Simulation summary

solid Pt(C9H5F5NO)2 (C9H5F5NO has SMILES [O-]C(=Cc1ccccn1)C(F)(F)C(F)(F)F), molecular crystal, space group P21/c, 2 formula units per primitive cell, hypothetical packing copied from the Pd analogue / r2SCAN-D4//rev-vdW-DF2 (remark: the same calculation in rev-vdW-DF2 missed its lab check on differences between like compounds) / molar sublimation enthalpy Δ_subH_m(298 K): 148.6 kJ mol⁻¹
sublimation 1/2 Au2(C10H17N2)2(s) → AuC10H17N2(g) (C10H17N2 has SMILES CC1(C)CC2CC(C)(C)[N-]C2=N1), 4-formula-unit primitive cell of the Pbca molecular solid / r2SCAN+rVV10//rev-vdW-DF2 (remark: the same calculation in rev-vdW-DF2 missed its lab check on differences between like compounds) / molar sublimation enthalpy Δ_subH_m(298 K): 363.1 kJ mol⁻¹